Computed values

crystal	space group	case	experiment	functional	result
Mg4 Sn3	Immm	-	-	r²SCAN	lattice parameter a 3.296 angstrom; cell parameter along the b axis 4.332 angstrom; cell parameter along the c axis 22.80 angstrom; density 4.625 g/cm³; mean nearest-neighbour distance 3.125 angstrom; shortest interatomic contact 3.082 angstrom
Al1 C1 Ge6 Si6	P1	close dopant pair	-	r²SCAN	lattice parameter a 8.487 angstrom; cell parameter along the b axis 8.529 angstrom; cell parameter along the c axis 8.606 angstrom; minimum Al–Al separation 3.446 angstrom
Ba1 Li2 Mg2 Si2	R-3m	Au_{Li} center, on 1 of 14 sublattice sites	-	r²SCAN	lattice parameter a 4.558 angstrom; cell parameter along the c axis 26.21 angstrom; mean distance between the dopant and its 6 nearest neighbours 2.721 angstrom; lattice volume change on a per-atom basis -0.344 %
La4 Ni3 Sb8	Fmm2	Ga_{Sb} center (site 3 of 3), on 1 of 16 sublattice sites	-	r²SCAN	lattice parameter a 8.845 angstrom; cell parameter along the b axis 8.789 angstrom; cell parameter along the c axis 20.02 angstrom; mean distance between the dopant and its 3 nearest neighbours 2.344 angstrom; lattice volume change on a per-atom basis -0.596 %
CuAu2Te4	C2/m	Br substituting for Te (7-fold site), 1 in 16	-	PBEsol	lattice parameter a 12.84 angstrom; cell parameter along the b axis 4.218 angstrom; cell parameter along the c axis 7.399 angstrom; mean distance between the dopant and its 7 nearest neighbours 3.125 angstrom; lattice volume change on a per-atom basis 0.275 %
Li3N	P6/mmm	-	a = 3.648, c = 3.875 Å (α)	r²SCAN	lattice parameter a 3.610 angstrom; cell parameter along the c axis 3.856 angstrom
Al4 Cu1 Ir1 Sc2	Pm	-	-	r²SCAN	lattice parameter a 4.085 angstrom; cell parameter along the b axis 6.761 angstrom; cell parameter along the c axis 5.257 angstrom; density 5.630 g/cm³; mean nearest-neighbour distance 2.555 angstrom; average distance between Cu and its 9 nearest neighbours 2.628 angstrom
N5 Nb3 Ti2	C2/m	-	-	r²SCAN	lattice parameter a 9.658 angstrom; cell parameter along the b axis 4.327 angstrom; cell parameter along the c axis 6.881 angstrom; density 7.205 g/cm³; mean nearest-neighbour distance 2.132 angstrom; conventional unit-cell parameter β 134.6 °
Au1 In3 Sr2	Cm	-	-	r²SCAN	lattice parameter a 11.60 angstrom; cell parameter along the b axis 4.910 angstrom; cell parameter along the c axis 7.951 angstrom; density 7.047 g/cm³; mean nearest-neighbour distance 3.034 angstrom; conventional unit-cell parameter β 131.8 °
ordered Ge0.75Si0.25	Pmc21	-	-	r²SCAN	lattice parameter a 3.947 angstrom; cell parameter along the b axis 6.837 angstrom; cell parameter along the c axis 6.525 angstrom
Al1 C1 Nb1 Ti1	P-3m1	Ta_{Ti} center, on 1 of 8 sublattice sites	-	r²SCAN	lattice parameter a 3.084 angstrom; cell parameter along the c axis 13.83 angstrom; mean distance between the dopant and its 3 nearest neighbours 2.141 angstrom; lattice volume change on a per-atom basis 0.146 %
In2 P1 Pt8	Cmmm	Ga_{In} center, on 1 of 6 sublattice sites	-	r²SCAN	lattice parameter a 5.596 angstrom; cell parameter along the b axis 5.603 angstrom; cell parameter along the c axis 11.06 angstrom; mean distance between the dopant and its 12 nearest neighbours 2.800 angstrom; lattice volume change on a per-atom basis -0.894 %
ordered Cd0.8Zn0.2Te	Cm	-	-	r²SCAN	lattice parameter a 15.16 angstrom; cell parameter along the b axis 4.564 angstrom; cell parameter along the c axis 11.21 angstrom
Ir1 O4 W1	Cmmm	Cr_{W} center, on 1 of 4 sublattice sites	-	PBEsol	lattice parameter a 6.469 angstrom; cell parameter along the b axis 6.574 angstrom; cell parameter along the c axis 3.047 angstrom; mean distance between the dopant and its 6 nearest neighbours 1.977 angstrom; lattice volume change on a per-atom basis -1.761 %
Ni1 Si3 Zr2	Fmmm	Sc_{Zr} center (next to 2 Ni and 10 Si), on 1 of 8 sublattice sites	-	r²SCAN	lattice parameter a 7.419 angstrom; cell parameter along the b axis 7.705 angstrom; cell parameter along the c axis 13.33 angstrom; mean distance between the dopant and its 12 nearest neighbours 2.913 angstrom; lattice volume change on a per-atom basis 0.292 %
Ag3 Pd3 Sn2	Pmm2	-	-	r²SCAN	lattice parameter a 4.659 angstrom; cell parameter along the b axis 5.894 angstrom; cell parameter along the c axis 5.009 angstrom; density 10.63 g/cm³; mean nearest-neighbour distance 2.861 angstrom; average distance between Pd and its 12 nearest neighbours 2.895 angstrom
MnHgTe2	R-3m	-	-	PBEsol	lattice parameter a 3.801 angstrom; cell parameter along the c axis 23.68 angstrom
CrMoCN	P3m1	-	-	r²SCAN	lattice parameter a 2.800 angstrom; cell parameter along the c axis 10.82 angstrom; density 7.865 g/cm³; mean nearest-neighbour distance 2.082 angstrom; shortest interatomic contact 2.043 angstrom
rock-salt InAs	Fm-3m	-	-	r²SCAN	lattice parameter a 5.686 angstrom
Al2 N6 Ti5 V3	P3m1	Bi_{Ti} center (site 2 of 5), Bi doping level: 5%	-	r²SCAN	lattice parameter a 2.958 angstrom; cell parameter along the c axis 23.45 angstrom; lattice volume change on a per-atom basis 2.328 %
HfCl2Br2	P2/c	La substituting for Hf, 1 in 6	-	r2SCAN+D3(BJ)	lattice parameter a 6.298 angstrom; cell parameter along the b axis 7.775 angstrom; cell parameter along the c axis 6.318 angstrom; mean distance between the dopant and its 6 nearest neighbours 2.878 angstrom; lattice volume change on a per-atom basis 2.106 %
BaSrMnO4	I4mm	Pb substituting for Sr, 1 in 4	-	r²SCAN	lattice parameter a 3.857 angstrom; cell parameter along the c axis 13.03 angstrom; mean distance between the dopant and its 9 nearest neighbours 2.696 angstrom; lattice volume change on a per-atom basis 0.924 %
Cd4 Fe1 O1 Se4	I-4	-	-	r²SCAN	lattice parameter a 9.179 angstrom; cell parameter along the c axis 5.861 angstrom; density 5.632 g/cm³; mean nearest-neighbour distance 2.328 angstrom; average distance between Se and its 4 nearest neighbours 2.609 angstrom
La8PdSn2	-	(001) film, about 13 Å thick (on the ordered crystal's own axes)	-	PBEsol	lattice parameter a 5.402 angstrom; cell parameter along the b axis 19.23 angstrom; mean nearest-neighbour distance 3.086 angstrom; z_max − z_min of the atomic positions 11.85 angstrom